Calculated properties

According to r2SCAN+rVV10, CrMo₇Te₂₈W₆ (space group P6̄, no. 174) has a density of 8.30 g/cm³, an energy above competing phases of 34 meV/atom and a cohesive energy of 4.15 eV/atom.
According to r2SCAN, CsO₅Sc₃ (space group P6̄m2, no. 187) has a density of 4.57 g/cm³, an energy above competing phases of 136 meV/atom and a cohesive energy of 6.31 eV/atom.
According to r2SCAN, IrMoPt₂ (space group C2/m, no. 12) has a density of 18.90 g/cm³, an energy above competing phases of 45 meV/atom, a cohesive energy of 6.32 eV/atom and a states at Fermi level of 0.58 per eV per atom.
At the r2SCAN+rVV10 level, AcBr₂F₅Pb₂ (space group P4/nmm, no. 129) shows a density of 8.05 g/cm³, an energy above competing phases of 37 meV/atom and a cohesive energy of 4.69 eV/atom.
At the r2SCAN level, AgBi₅La₆ (space group C2/m, no. 12) shows a density of 7.59 g/cm³, an energy above competing phases of 64 meV/atom, a cohesive energy of 4.23 eV/atom and a states at Fermi level of 0.61 per eV per atom.
At the r2SCAN+rVV10 level, In4N3 (space group I-4m2) shows a density of 6.89 g/cm³, an energy above competing phases of 43 meV/atom, a cohesive energy of 3.65 eV/atom and a states at Fermi level of 0.11 per eV per atom.
At the r2SCAN level, Pt₃RhSi₂ (space group P4̄m2, no. 115) shows a density of 13.68 g/cm³, a cohesive energy of 6.15 eV/atom and a states at Fermi level of 0.141 per eV per atom.
At the r2SCAN+U level, Ca₄O₅V (space group I4/m, no. 87) shows a density of 3.74 g/cm³.
At the r2SCAN level, Ca2Y3Ni10Al2 (space group Imm2) shows a density of 5.96 g/cm³, an energy above competing phases of 89 meV/atom, a cohesive energy of 4.45 eV/atom and a states at Fermi level of 0.38 per eV per atom.
At the r2SCAN+U level, Cs3GaNb4W4O24 (space group P1) shows a density of 5.71 g/cm³ and an energy above competing phases of 37 meV/atom.
According to r2SCAN+rVV10, Ti4WO11 (space group P21/m) has a density of 4.96 g/cm³, an energy above competing phases of 35 meV/atom and a cohesive energy of 6.80 eV/atom.
According to r2SCAN, Li₂WO₄·H₂O (space group Pna2₁, no. 33) has a density of 3.66 g/cm³, an energy above competing phases of 26 meV/atom and a cohesive energy of 4.98 eV/atom.
According to r2SCAN, PaVO5 (space group Pbcm) has a density of 6.38 g/cm³, an energy above competing phases of -32 meV/atom and a cohesive energy of 6.77 eV/atom.
According to r2SCAN+rVV10, In₂O₄Pd (space group Immm, no. 71) has a density of 7.20 g/cm³, an energy above competing phases of 120 meV/atom and a cohesive energy of 4.44 eV/atom.
According to r2SCAN, Ge₃IrSn (space group P3₁21, no. 152) has a density of 9.36 g/cm³, an energy above competing phases of 99 meV/atom, a cohesive energy of 4.47 eV/atom and a states at Fermi level of 0.29 per eV per atom.
At the r2SCAN level, F₂Te₃Th₂ (space group R3m, no. 160) shows a density of 7.58 g/cm³, an energy above competing phases of 19 meV/atom and a cohesive energy of 5.41 eV/atom.
According to r2SCAN, Al₂O₇Si₂ (space group P2₁/c, no. 14) has a density of 3.22 g/cm³, an energy above competing phases of 37 meV/atom and a cohesive energy of 6.43 eV/atom. When Al2O7Si2 (metakaolinite) is measured, the density is 2.6 g/cm³ (298 K).
According to r2SCAN, CdGa₃₉N₄₀ (space group I4̄, no. 82) has a density of 6.14 g/cm³, an energy above competing phases of 42 meV/atom, a cohesive energy of 4.39 eV/atom and a states at Fermi level of 0.14 per eV per atom.
At the r2SCAN level, CoPd2 (space group Immm) shows a density of 10.83 g/cm³, an energy above competing phases of 31 meV/atom, a cohesive energy of 4.29 eV/atom and a states at Fermi level of 0.60 per eV per atom.
At the r2SCAN+rVV10 level, ilmenite-type lithium metaarsenate shows a density of 4.60 g/cm³, an energy above competing phases of -63 meV/atom and a cohesive energy of 4.40 eV/atom. Experiment gives LiAsO3 (C2/c) a density of 3.66 g/cm³ (single crystal, pycnometry).
According to r2SCAN+rVV10, K2NaSc4Cu5Sn5 (space group P3m1) has a density of 4.54 g/cm³, an energy above competing phases of 58 meV/atom, a cohesive energy of 3.83 eV/atom and a states at Fermi level of 0.36 per eV per atom.
According to r2SCAN, Na₈GdGa₆Ge₅O₂₄(CH₄)(BH₄) (space group P2, no. 3) has a density of 3.19 g/cm³, an energy above competing phases of 87 meV/atom and a cohesive energy of 4.48 eV/atom.
According to r2SCAN+rVV10, Cu₃GaIn₂Se₆ (space group C2, no. 5) has a density of 5.73 g/cm³, an energy above competing phases of 4 meV/atom and a cohesive energy of 3.62 eV/atom.
At the vdW-DF3-opt2 level, Ge₇S₈Tl₂ (space group P2₁/c, no. 14) shows a density of 5.09 g/cm³ and an energy above competing phases of 35 meV/atom.
At the r2SCAN+rVV10 level, GeSn₃Te₄ (space group R3m, no. 160) shows a density of 6.25 g/cm³, an energy above competing phases of 19 meV/atom and a cohesive energy of 3.27 eV/atom.
According to r2SCAN+U+rVV10, O₆Ti₂V (space group P4₂/mnm, no. 136) has a density of 4.40 g/cm³ and an energy above competing phases of 19 meV/atom.
According to vdW-DF-cx, As₃Ba₅Cu (space group P6₃/mcm, no. 193) has a density of 5.48 g/cm³.
At the r2SCAN+rVV10 level, half-Heusler LiMgSb shows a density of 3.52 g/cm³, an energy above competing phases of -87 meV/atom and a cohesive energy of 2.76 eV/atom.
At the r2SCAN level, Se₃ThZn (space group Cmcm, no. 63) shows a density of 7.47 g/cm³, an energy above competing phases of 102 meV/atom and a cohesive energy of 4.46 eV/atom.
At the r2SCAN level, Ge₃Mn₂Zr₃ (space group Cmcm, no. 63) shows a density of 7.08 g/cm³, an energy above competing phases of 62 meV/atom, a cohesive energy of 5.09 eV/atom and a states at Fermi level of 0.41 per eV per atom.
According to r2SCAN, calcium peroxide (space group C2, no. 5) (no spin) has a density of 3.20 g/cm³ and a cohesive energy of 4.70 eV/atom. Experiment gives CaO2 (I4/mmm) a density of 3.23 g/cm³.
At the r2SCAN level, CuGa₈Na₇O₄₈Si₁₆ (space group C2, no. 5) shows a density of 3.97 g/cm³, an energy above competing phases of 15 meV/atom and a cohesive energy of 5.71 eV/atom.